First-principles data

- hexagonal lanthanum oxide, Pt substituting for La (Pt(La)): DFT-HSE06 (remark: this charge state isn't settled) shortest Pt–O separation, defect charge +5 1.93 Å, displacement of Pt from the lattice site in charge state +5 0.50 Å
- ferroelectric lithium niobate (#161), Pt in an interstitial position (Pt(i)): DFT-r2SCAN shortest Pt–O separation, defect charge -2 1.95 Å
- Aurivillius-phase strontium bismuth tantalate (#36), Pt substituting for Sr (Pt(Sr)): DFT-r2SCAN shortest Pt–O separation, defect charge -2 2.00 Å, displacement of Pt from the lattice site in charge state -2 1.86 Å